amorphous SiO2 with 4.1×10¹⁴ OH/cm², tricarbonyl(2,3-dimethylbutadiene)ruthenium adsorbed on a full inhibitor layer of butylphosphonic acid (bound by BuPO3H2 + OH* → PC4H10O3* + H2O; 3.4 per nm²), lateral cell area: 1.45 nm²; rev-vdW-DF2//r2SCAN+rVV10 (remark: not checked against measurements; one patch of a glass that a learned potential made; the slab has a lower form); adsorption energy of the intact molecule, negative when bound: -0.68 eV